Calculated properties

With DFT-r2SCAN, we obtain for a Co_{Ni} center in PtNiCu2 in I4/mmm, No. 139 (1-in-8 replacement) a lattice parameter a of 3.664 Å and a c-axis lattice parameter of 7.335 Å. With DFT-PBEsol, we obtain for a Sn_{Zn} center in Zn2SiO4-II (1-in-8 replacement) a lattice parameter a of 7.138 Å, a c-axis lattice parameter of 6.512 Å, a mean dopant-site bond length (CN = 4) of 2.271 Å and a relative variation of the volume per atom of 4.720 %.